At the r2SCAN+rVV10 level, the band of the symmetric Hf-Cl stretch of Cl bonded to Hf (one mode per cell) at the reacting site after the step O-H* + HfCl4 → O-HfCl3* + HCl on dried a-SiO2 surface (strained, exposed Si, 1.4 free OH nm⁻²) (cell covering 1.5 square nanometres) (remark: one small patch, and a learned potential made the glass; the product may have lower forms) shows an average length of the bonds undergoing the stretching vibration of 2.321 Å and a Cartesian force constant of the bonded pair projected onto the bond axis of 15.3 eV/Å².

According to LAK on r2SCAN geometries, a Ga atom (neighbours O at 1.82, 1.86 and 1.88 Å; nearest metal In at 2.97 Å; 3.99 Å from the defect) with the most spin in its sphere at an O vacancy (charge +1; the missing O was bonded to 1 Ga and 2 Zn; nearest metals Ga at 1.8 Å, Zn at 1.9 Å, Zn at 2.2 Å, Zn at 3.2 Å and Zn at 3.5 Å) in a-InGaZnO4 (low density, 5.53 g/cc) (remark: not checked against measurements; a learned potential made the glass; the isotropic part lacks core polarization; this form is never the stable one in HSE06) has a Ga-69 isotropic HFCC of 1692 MHz, a principal hyperfine parameter A_ii(⁶⁹Ga), smallest by absolute value of 1626 MHz, an intermediate-magnitude principal value of the ⁶⁹Ga hyperfine tensor of 1630 MHz and a largest-magnitude principal component of the gallium-69 hyperfine interaction of 1820 MHz.